Computed values

compound & symmetry & theory & TASK-calculated energy separation between the lowest direct gap and the fundamental gap [eV] \\
\hline
wurtzite-derived Zn$_{3}$WN$_{4}$ & - & TASK & 0.21 \\
triclinic Sr$_{5}$W$_{2}$N$_{7}$ & No. 2 & TASK & 0.00 \\
In2AsP & P-4m2 & TASK & 0.00 \\
monoclinic Y(OH)S & No. 11 & TASK & 0.42 \\
tetragonal MgCdZn$_{2}$Se$_{4}$ & No. 121 & TASK & 0.00 \\
γ-GaSe & R3m & TASK & 0.05 \\
orthorhombic In$_{3}$AsP$_{2}$ & No. 44 & TASK & 0.00 \\
InGeTe3 & P-31m & TASK & 0.23 \\
AgInGeSe4 & I-4 & TASK & 0.00 \\